Computed values

Task: estimate the derived from the Bethe-Salpeter equation (on r2SCAN's bands, from G0W0's gap), with any spin-orbit correction result for orthorhombic MgSiN2 (Pna21).
Answer: excitation energy of the lowest optically active exciton, including any spin-orbit correction 6.54 eV

Q: What does derived from HSE06, and from the Bethe-Salpeter equation (on r2SCAN's bands, from G0W0's gap), with any spin-orbit correction give for MgZnSnO4 (P4122) (gap: G0W0)?
A: The excitation energy of the lowest optically active exciton, including any spin-orbit correction is 4.66 eV.

Task: estimate the derived from HSE06, and from the Bethe-Salpeter equation (on r2SCAN's bands, from G0W0's gap), with any spin-orbit correction result for SrSiF6 (R-3m).
Answer: excitation energy of the lowest optically active exciton, including any spin-orbit correction 12.13 eV

Task: estimate the derived from HSE06, and from the Bethe-Salpeter equation (on r2SCAN's bands, from G0W0's gap), with any spin-orbit correction result for ZnScGaO4 (R3m).
Answer: excitation energy of the lowest optically active exciton, including any spin-orbit correction 4.46 eV

Task: estimate the derived from HSE06, and from the Bethe-Salpeter equation (on r2SCAN's bands, from G0W0's gap), with any spin-orbit correction result for ZrGeO4 (I41/a).
Answer: excitation energy of the lowest optically active exciton, including any spin-orbit correction 5.78 eV

Q: What does derived from HSE06, and from the Bethe-Salpeter equation (on r2SCAN's bands, from G0W0's gap), with any spin-orbit correction give for ilmenite-type MgSnO3?
A: The excitation energy of the lowest optically active exciton, including any spin-orbit correction is 5.22 eV.

Task: estimate the derived from HSE06, and from the Bethe-Salpeter equation (on r2SCAN's bands, from G0W0's gap), with any spin-orbit correction result for SrSnGeO5 (C2/c).
Answer: excitation energy of the lowest optically active exciton, including any spin-orbit correction 5.19 eV

Q: What does derived from HSE06, and from the Bethe-Salpeter equation (on r2SCAN's bands, from G0W0's gap), with any spin-orbit correction give for Ta2O3(TeO3)2 (P21/c)?
A: The excitation energy of the lowest optically active exciton, including any spin-orbit correction is 4.55 eV.

Q: What does derived from HSE06, and from the Bethe-Salpeter equation (on r2SCAN's bands, from G0W0's gap), with any spin-orbit correction give for Ca3Ga2O6 (R-3m) (gap: G0W0)?
A: The excitation energy of the lowest optically active exciton, including any spin-orbit correction is 4.61 eV.

Q: What does derived from HSE06, and from the Bethe-Salpeter equation (on r2SCAN's bands, from G0W0's gap), with any spin-orbit correction give for Mg4Nb6O19 (I23)?
A: The excitation energy of the lowest optically active exciton, including any spin-orbit correction is 3.56 eV.

Task: estimate the derived from HSE06, and from the Bethe-Salpeter equation (on r2SCAN's bands, from G0W0's gap), with any spin-orbit correction result for elpasolite Cs2NaScCl6.
Answer: excitation energy of the lowest optically active exciton, including any spin-orbit correction 5.87 eV

Task: estimate the derived from HSE06, and from the Bethe-Salpeter equation (on r2SCAN's bands, from G0W0's gap), with any spin-orbit correction result for Na3NdBr6 (R3).
Answer: excitation energy of the lowest optically active exciton, including any spin-orbit correction 5.80 eV